First-principles data

PBEsol gives HfMoN2 in P-3m1 a cell length a of 2.927 Å, a c-axis lattice parameter of 5.770 Å, a calculated density of 11.73 g/cm^3 and a mean nearest-neighbour distance of 2.206 Å.

LDA predicts that tripotassium antimonide (K3Sb) in P6_3/mmc has a conduction-band effective mass of 0.12 m₀.

PBE0@PBE predicts that MgCdS2 in P3m1 has a calculated minimum direct band gap of 3.691 eV.

PBEsol predicts that 2H delafossite copper indium oxide has a cell length a of 3.310 Å, a c-axis lattice parameter of 11.54 Å, a calculated density of 6.380 g/cm^3, a mean nearest-neighbour distance of 1.915 Å, a shortest In–X distance (X in the first shell) of 2.185 Å and a maximum first-shell bond length around indium of 2.185 Å.